Computed values

1. Co₃Au₃Sn₂ in R3m, No. 160, at 6 GPa: DFT (PBEsol) mean density of states in a window of roughly ±0.2 eV centred on EF 0.869 states/eV per atom, spin polarization ratio near the Fermi energy -49.67 %, largest single-site spin moment (m_max) 1.533 Bohr magnetons